Calculated properties

am-InGaZnO<sub>4</sub>, Ga atom (neighbours O at 1.81, 1.82, 1.85 and 1.87 Å; nearest metal Zn at 2.86 Å), defect-free quenched configuration #5 by r2SCAN (remark: not checked against measurements; a learned potential made the glass) -> initial-state chemical shift of the Ga 1s binding energy from its mean in the defect-free film -0.06 eV
anatase-phase TiO<sub>2</sub> in which zirconium replaces 4 of the titanium atoms in 8 formula units, P21, one SQS, σ<sub>ij</sub> = 0, ideal anatase frame with a ≤ b by r2SCAN+rVV10 (remark: not checked against measurements; functionals disagree on how polar it is; the cell is polar, so this may be a frozen ferroelectric's response; includes local shifts around the defects) -> ionic contribution to the polarization based on formal charges 3.3 μC cm⁻²